{"compound": "Rb2ScAgCl6", "space_group": "P4/mmm", "system": "+3% [110] uniaxial strain", "method": "GGA-PBEsol", "directional harmonic mean hole mass ⟨1/mh*⟩⁻¹ [m0]": 0.818, "elastic strain energy [meV per atom]": 2.141, "uniaxial stress (+ tensile, − compressive) [GPa]": 0.876}
{"compound": "ZrSSe", "system": "two-dimensional structure, fixed SnSSe cell", "method": "LDA", "directional harmonic mean hole mass ⟨1/mh*⟩⁻¹ [m0]": 0.190}
{"compound": "Na6SiWO8", "space_group": "P2", "system": "+0.5% biaxial strain in the (100) plane", "method": "LDA", "remark": "doubtful", "directional harmonic mean hole mass ⟨1/mh*⟩⁻¹ [m0]": 2.792}
{"compound": "PZT 50/50 (Pb2ZrTiO6)", "space_group": "Pmm2", "system": "Pmm2 starting configuration", "method": "GGA-PBEsol", "remark": "doubtful", "directional harmonic mean hole mass ⟨1/mh*⟩⁻¹ [m0]": 0.519}
{"compound": "Al3P2As", "space_group": "P3m1", "method": "WC", "directional harmonic mean hole mass ⟨1/mh*⟩⁻¹ [m0]": 0.312}
{"compound": "ordered Hf0.75Ti0.25S2", "space_group": "P2/m", "method": "r²SCAN", "directional harmonic mean hole mass ⟨1/mh*⟩⁻¹ [m0]": 0.594}
{"compound": "Ga5AlP6", "space_group": "C222", "system": "-2.4% (001) biaxial strain", "method": "r²SCAN", "directional harmonic mean hole mass ⟨1/mh*⟩⁻¹ [m0]": 0.255, "elastic strain energy [meV per atom]": 11.45, "⟨σ∥⟩ (tension positive) [GPa]": -3.876}
{"compound": "SnSi2O6", "space_group": "C222", "system": "at 3 GPa", "method": "GGA-PBEsol", "remark": "doubtful", "directional harmonic mean hole mass ⟨1/mh*⟩⁻¹ [m0]": 1.764}
{"compound": "CaCu2O4", "space_group": "I41/a", "system": "-4.5% biaxial strain in the (001) plane", "method": "BLYP+D3", "remark": "doubtful", "directional harmonic mean hole mass ⟨1/mh*⟩⁻¹ [m0]": 3.415}
{"compound": "ordered WS1.25Se0.75", "space_group": "Pm", "system": "+3% biaxial (001) strain at constant perpendicular cell length", "method": "SCAN", "directional harmonic mean hole mass ⟨1/mh*⟩⁻¹ [m0]": 0.675}
{"compound": "ordered In1.5Al0.5O3", "space_group": "R3", "system": "+0.75% [1-100] uniaxial strain", "method": "GGA-PBEsol", "remark": "doubtful", "directional harmonic mean hole mass ⟨1/mh*⟩⁻¹ [m0]": 2.315}
{"compound": "ordered Mg0.4Zn0.6O", "space_group": "R3m", "method": "GGA-PBE", "directional harmonic mean hole mass ⟨1/mh*⟩⁻¹ [m0]": 0.830}
{"compound": "MgCdHgTe3", "space_group": "P3m1", "method": "LDA", "directional harmonic mean hole mass ⟨1/mh*⟩⁻¹ [m0]": 0.121, "Hill shear modulus [GPa]": 12.86, "VRH-averaged elastic modulus E [GPa]": 35.25, "elastic stiffness coefficient c11 [GPa]": 69.28, "elastic stiffness coefficient c12 [GPa]": 37.73}
{"compound": "AuAlTi2O6", "space_group": "Pmm2", "system": "under 15 GPa pressure", "method": "LDA+U", "remark": "doubtful", "directional harmonic mean hole mass ⟨1/mh*⟩⁻¹ [m0]": 1.740}
{"compound": "SrPbCd4O6", "space_group": "Cmmm", "method": "GGA-PBE", "remark": "doubtful: the gap is so narrow that the bands may be inverted", "directional harmonic mean hole mass ⟨1/mh*⟩⁻¹ [m0]": 0.778}
{"compound": "10H-zinc sulfide", "system": "+1.6% (0001) biaxial strain", "method": "GGA-PBEsol", "directional harmonic mean hole mass ⟨1/mh*⟩⁻¹ [m0]": 0.360, "measured": "unstrained ZnS (phase not stated): hole mass = 0.58 m_e (300 K, zincblende and wurtzite not distinguished)"}